trigonal Ga3Al2SbN3As3 (P31m) was studied in DFT (PBEsol) (remark: without LO-TO splitting), where its maximum zone-center phonon frequency (no LO-TO splitting) equals 635 cm⁻¹. The (11-20) face of rhombohedral Cu7Al (R-3m) (6.4 Å thick film) was studied in DFT-LDA, where its work function equals 4.7 eV. Within HISS, the (100) face of tetragonal K2MnI5 (I4mm) (8.3 Å thick film) is found to have an IP of 6.9 eV. The (10-10) face of hexagonal Sc6ZnTe2 (P-62m) (20.0 Å thick film) was studied in PET-OMat-S (machine-learned potential), where its specific surface energy equals 0.8 J/m2.